DFT results

CO adlayer/Al-terminated D0₂₃-ZrAl3(110), in-plane cell area 1.47 nm²
functional: r2SCAN+rVV10//rev-vdW-DF2
remark: not checked against measurements
ΔE_ads per adsorbate (mean, 0.7 nm^-2, negative = exothermic): -1.06 eV
ΔE_ads per adsorbate (mean, 2.0 nm^-2, negative = exothermic): -1.04 eV
ΔE_ads per adsorbate (mean, 4.1 nm^-2, negative = exothermic): -0.91 eV
ΔE_ads per adsorbate (mean, 6.1 nm^-2, negative = exothermic): -0.88 eV
ΔE_ads per adsorbate (mean, 8.2 nm^-2, negative = exothermic): -0.87 eV
ΔE_ads per adsorbate (mean, 10.2 nm^-2, negative = exothermic): -0.86 eV

an adlayer of chd on Rh(100), 1.16 nm² cell, chd: 1,3-cyclohexadiene
functional: rev-vdW-DF2
remark: not checked against measurements
ΔE_ads per adsorbate (mean, 0.9 nm^-2, negative = exothermic): -2.68 eV
ΔE_ads per adsorbate (mean, 1.7 nm^-2, negative = exothermic): -2.56 eV
ΔE_ads per adsorbate (mean, 3.4 nm^-2, negative = exothermic): -2.00 eV